Formula, Theory, Remark, "Rate constant k_hop(25 °C) per path, easiest direction [s⁻¹]", "Rate constant k_hop(100 °C) per path, easiest direction [s⁻¹]", "Rate constant k_hop(250 °C) per path, easiest direction [s⁻¹]", "Rate constant k_hop(400 °C) per path, easiest direction [s⁻¹]"
single adsorbed silver atom on (100)-oriented copper strained 1.5% in biaxial tension, transition-state theory on PBEsol with r²SCAN+rVV10's prefactor, not checked against measurements, 16000, 690000, 5.2e+07, 5.7e+08